Calculated properties

Crystal	Space group	Method	Result
CrIrPt$_{2}$	P4/mmm	r2SCAN meta-GGA	volume 14.4 Å³ per atom
CuMnCrO$_{4}$	Imma	r2SCAN+U	energy of formation -1.80 eV per atom